At the r²SCAN+rVV10 level, TlAgOsCl6 (C2) shows a magnitude of ms(Os) with SOC of 1.04 μB.
At the DFT (r2SCAN) level, CoIn8 (P-62m) shows a second-order elastic constant C11 of 73.6 GPa, a second-order elastic constant C12 of 42.8 GPa, a second-order elastic constant C13 of 34.9 GPa, a second-order elastic constant C33 of 64.9 GPa and a second-order elastic constant C44 of 19.0 GPa.
According to DFT (r2SCAN), Y2CuSn3 (Fmmm) has a mean atoms-in-molecules (AIM) charge on Y of 1.60 e, a mean atoms-in-molecules (AIM) charge on Cu of -0.54 e and a mean atoms-in-molecules (AIM) charge on Sn of -0.89 e.
At the DFT (r2SCAN) level, ordered Cu₂In₀.₅Ga₀.₅ (C2/m, no. 12) shows a real dielectric function ε1(633 nm) of -5.7 and an optical dielectric constant (imaginary part, 633 nm) of 18.